cyclo[CH(O)CHCHCHCHCH]_ad + O_ad → cyclo[CCH(O)CHCHCHCH]_ad + OH_ad on the (111) surface of Mo by RPBE//rev-vdW-DF2 (remark: not checked against measurements) => energy of reaction with all species adsorbed separately 0.22 eV
SiI3N(C(CH3)(NCH(CH3)2))(CH(CH3)2)* → SiI2N(C(CH3)(NCH(CH3)2))(CH(CH3)2)* + I* on Si-terminated CoSi2(111) by rev-vdW-DF2 (remark: not checked against measurements; a lower, chelated state may have been missed) => energy of reaction with all species adsorbed separately -2.24 eV
the reaction AlHCl2* → AlHCl* + Cl* on Ru(0001) by rev-vdW-DF2 (remark: this method puts whole depositions too far uphill) => energy of reaction with all species adsorbed separately -0.36 eV
methylated amorphous SiO2 as a model for SiOCH, with 2.8 Si–CH3 nm⁻² and 1.4 OH nm⁻², reaction O-H* + AlHMe2 → O-AlMe2* + H2 (AlHMe2 = hydridodimethylaluminium), cell footprint 1.45 nm² by HSE06-D3(BJ)//r2SCAN+rVV10 (remark: not checked against measurements; one patch of a glass that a learned potential made; the slab may have a lower form) => ΔE, separated reactants → adsorbed products -1.98 eV, overall reaction energy, separated reactants to separated products -1.87 eV, product desorption energy 0.11 eV
TiN(100) (clean surface), reaction [C4H7O]* + MoOCl4 → Cl* + [C4H7O]MoOCl3* at a full inhibitor layer of butanal (bound by butanal → C4H7O* + ½ H2; 5.6 per nm²), cell footprint 1.78 nm² by optB88-vdW//r2SCAN+rVV10 (remark: not checked against measurements) => ΔE, separated reactants → adsorbed products -0.83 eV
the reaction CH3C(CH)NC(CH3)NC(CH2)CH2* → CH3C(C)NC(CH3)NC(CH2)CH2* + H* on Cu(111) by optB88-vdW//rev-vdW-DF2 (remark: not checked against measurements) => energy of reaction with all species adsorbed separately 1.08 eV
the reaction Al(CH3)Cl* → Al(CH3)* + Cl* on Al-terminated Al3Ta(110) by optB88-vdW//rev-vdW-DF2 (remark: this method puts whole depositions too far uphill) => energy of reaction with all species adsorbed separately 0.48 eV
hydroxylated monoclinic ZrO2(-111) with 4.5 bridging OH nm⁻², reaction O-H* + RuO4 → O-RuO3(OH)*, cell footprint 1.33 nm² by r2SCAN+rVV10 (remark: not checked against measurements; other bonds change too) => ΔE, separated reactants → adsorbed products -1.24 eV
clean tungsten (110) surface, reaction C3H9Si* + H2O → C3H10Si + OH* at a full inhibitor layer of chlorotrimethylsilane (bound by SiMe3Cl → SiC3H9* + Cl*; 2.0 per nm²), cell footprint 1.48 nm² by RPBE//r2SCAN+rVV10 (remark: r2SCAN+rVV10 missed its lab check on layers' densities and losses) => overall reaction energy, separated reactants to separated products -0.89 eV
*CH3C(C)NH2 → *CH3C(C)NH + *H over Rh(111) by RPBE//rev-vdW-DF2 (remark: not checked against measurements) => energy of reaction with all species adsorbed separately 0.09 eV